Computed values

According to rigid-ion Morse (force field), SnSiO4 (Cmmm, No. 65) has a volume of 10 A^3/atom.
According to PBEsol, the (10-10) surface of Ba2IrNiZn6 (R-3m) (7.6 Å film) has a vacuum work function of 3.0 eV.
According to PBEsol, a 2D form of BiIn2SbTe6 (remark: doubtful) has an electron affinity of 4.7 eV.
At the r²SCAN level, the (10-10) surface of Ta2W (P-3m1) (7.9 Å film) shows a N(E) within ~0.2 eV of EF of 1.157 states/eV per atom.
According to rVV10, a sheet of V2Se3 (C2/m) (2 layers) (remark: doubtful: the average over energy may be far from the value at the Fermi level itself, and can even change the other way) has a N(E) within ~0.2 eV of EF of 0.485 states/eV per atom.
According to PBEsol, La2NSeF (C2/m, No. 12) has a theoretical minimum direct band gap of 2.284 eV.
At the HSE06 level, a neutral Si self-interstitial (Si_{i}) in La3Pt2Si4 (C2/m, No. 12) (27-atom cell, from the pure elements) (remark: doubtful: it includes the strain energy of another functional's geometry) shows a defect formation energy of 1.5 eV.
According to vdW-DF, a 2D form of In2Ga2Se3Te (Pm, No. 6) (2 layers) (remark: doubtful) has an electron affinity of 4.9 eV.